Calculations on Na vacancy in NaCaSiO3(OH) (space group P21) with r²SCAN with HSE06 band edges (remark: further charges may be stable) yield an unpaired electron count at charge 0 of 1 and an unpaired electron count at charge -1 of 0.00.

With r²SCAN+rVV10, we obtain for Pd5SnSe2 (space group I4/mmm) a formation enthalpy of -0.4 eV/atom.

Calculations on Se vacancy in CsSnSe3 (space group P-1) (site 2i at 0.19 0.62 0.61) with r²SCAN+rVV10 with HSE06 band edges (remark: further charges may be stable; From another starting structure this defect rearranged the whole cell, so a lower form exists, its energies are upper limits, and its levels may be wrong) yield an emission FWHM at room temperature for hole capture in charge state -1 of 0.40 eV.

Calculations on the complex formed by a copper interstitial defect and lanthanum at the aluminum position in α-alumina with r²SCAN (remark: La_Al–Cu_i(+2) is lower with its parts further apart) yield a triple donor level (3+/2+) above Ev of 0.60 eV and a double donor level (2+/+) above Ev of 1.96 eV.

With r²SCAN with HSE06 band edges, we obtain for a vacant oxygen site in monoclinic Pb3GeO5 (space group P2_1, No. 4) (on the 2a site, fractional coordinates 0.12, 0.69, 0.89) a double donor level (2+/+) above Ev of 1.66 eV, a double donor level (2+/+) below Ec of 1.65 eV, a donor level (+/0) above Ev of 1.75 eV, a donor level (+/0) below Ec of 1.56 eV, an acceptor level (0/−) above Ev of 3.14 eV and an acceptor level (0/−) below Ec of 0.17 eV.

With r²SCAN, we obtain for the tetragonal Pt2CuZn (101) surface (space group I4/mmm, No. 139) (outermost layer Pt, subsurface Cu) a WF of 5.1 eV.

With r²SCAN with HSE06 band edges, we obtain for Sb on Si's site in TiFeRuSi (space group F-43m) (in the growth that favours it most) an E_f(q = +1, EF = E_VBM) of 0.77 eV and an E_f(q = 0, EF = E_VBM) of 2.14 eV.

With HSE, we obtain for the complex formed by niobium at the zirconium position and chlorine at the oxygen position in monoclinic zirconia (remark: shallow levels aren't counted) a max. stable charge state of 4 e and a minimum stable defect charge q of -2 e.

Calculations on the (110) surface of HgCd2SeS2 (space group Cmc21) (ending in HgCdSeS over Cd2S2, from the bulk band edges) with r²SCAN+rVV10 yield an E_vac − E_CBM of 5.2 eV.

Calculations on aluminum at the hafnium position in orthorhombic hafnium oxide (space group Pca2_1, No. 29) with HSE yield a transition level (+/−) above Ev of 1.26 eV and a transition level (+/−) below Ec of 4.83 eV.

With r²SCAN with HSE06 band edges, we obtain for lithium at the zinc position in orthorhombic Ca2ZnO3 (space group Cmc2_1, No. 36) (at the defect's most favorable μ limit) an E_f(q = +1, EF = E_VBM) of 0.47 eV, an E_f(q = 0, EF = E_VBM) of 1.19 eV and an E_f(q = -1, EF = E_VBM) of 2.43 eV.

With r²SCAN+rVV10 with HSE06 band edges, we obtain for oxygen at the arsenic position in orthorhombic BaCaMgAsP (space group Cmc2_1, No. 36) (remark: further charges may be stable) a donor level (+/0) above Ev of 1.29 eV and a donor level (+/0) below Ec of 0.02 eV.

With r²SCAN, we obtain for the orthorhombic HoPtAl (001) surface (space group Pnma, No. 62) (outermost layer Ho, subsurface Pt) an E_surf of 1.6 J/m2.

Calculations on the cubic MgCu4In (100) surface (space group F-43m, No. 216) (outermost layer a half-occupied layer of Mg, subsurface 2 Cu) with r²SCAN yield a surface relaxation Δz of the outer Mg atoms (relative to the slab center, outward positive) of -0.34 Å.

Calculations on carbon at the oxygen position in rhombohedral KErO2 (space group R-3m, No. 166) with r²SCAN with HSE06 band edges (remark: further charges may be stable) yield an emission FWHM at room temperature for hole capture in charge state -1 of 0.58 eV.

Calculations on the (001) surface of BaUO4 (space group Pbcm) (ending in O over UO, from the bulk band edges) with HSE yield an E_vac − E_CBM of 2.4 eV.

With r²SCAN+rVV10, we obtain for orthorhombic SrCa3Pt (space group Pmn2_1, No. 31) a formation enthalpy of -0.4 eV/atom.

Calculations on rhombohedral Sr2NiIr (space group R3m, No. 160) with r²SCAN+rVV10 yield a density of states at the Fermi energy including spin-orbit interaction of 1.06 per eV per atom.

With r²SCAN, we obtain for the (0001) surface of LaIr5 (space group P6/mmm) (ending in half a plane of LaIr2 over 3 Ir) an azimuthally averaged tensile surface stress of 3.3 N/m.

Calculations on the (010) surface of LiMgInMo3O12 (space group P-1) (ending in O over 2 O and Mo, from the bulk band edges) with HSE yield an ionisation energy of 9.6 eV.

With r²SCAN, we obtain for the 2H delafossite copper indium oxide (10-11) surface (outermost layer a half-occupied layer of In, subsurface O, from the bulk band edges) an ionisation energy of 4.9 eV.

With r²SCAN with HSE06 band edges, we obtain for N vacancy in Sr5Mo2N7 (space group P-1) (site 2i at 0.47 0.35 0.42, in the growth that favours it most) (remark: further charges may be stable) a formation energy with the Fermi level at midgap of 1.40 eV.

Calculations on the complex formed by a hydrogen interstitial defect and germanium at the yttrium position in cubic yttrium oxide (space group Ia-3, No. 206) with r²SCAN (remark: some electrons of Ge_Y–H_i(-4) may be the host's own) yield a metastable transition level (3−/4−) above Ev of 4.76 eV.

With CCSD(T) embedded in RPA+, we obtain for diffusion of interstitial lanthanum in diamond-cubic silicon (charge state +3) (remark: At the highest saddle the closed shell isn't the lowest electronic state; If the spin changes on the way, to 2 unpaired electrons, the barrier in r2SCAN could be as low as 0.94 eV; If the spin changes on the way, to 2 unpaired electrons, the barrier in HSE06 could be as low as 1.17 eV; The program warned of gap_may_close) an E_mig for diffusion in three dimensions of 1.14 eV.